Calculated properties

Within LDA, the V3C (100) surface [No. 59] (t_film = 6.2 Å) (remark: doubtful: it includes the strain energy of another functional's geometry) is found to have a γ_surf of 3.10 J/m2.
the NbTiGe (10-10) surface [No. 189] (t_film = 5.9 Å) was studied in r2SCAN, where its γ_surf equals 2.45 J/m2.
the ZnAgMn (110) surface [No. 129] (t_film = 5.9 Å) was studied in r2SCAN+rVV10, where its γ_surf equals 1.87 J/m2.
the AgRbO2 (100) surface [No. 63] (t_film = 4.6 Å) was studied in LDA (remark: doubtful: it includes the strain energy of another functional's geometry), where its γ_surf equals 0.21 J/m2.
Within vdW-DF3-opt2, the (11-20) surface of InGa4Bi [P6/mmm] (4.7 Å film) (remark: doubtful: it includes the strain energy of another functional's geometry) is found to have a γ_surf of 0.49 J/m2.
the Cd3MgSTe3 (11-20) surface [No. 160] (t_film = 6.7 Å) was studied in r2SCAN, where its γ_surf equals 0.32 J/m2.
the BiSnIn (110) surface [No. 216] (t_film = 10.3 Å) was studied in PET-OMat-S (machine-learned potential), where its γ_surf equals 0.22 J/m2.
the manganese hexafluorotitanate (001) surface [No. 225] (t_film = 4.0 Å) was studied in r2SCAN+rVV10, where its γ_surf equals 0.44 J/m2.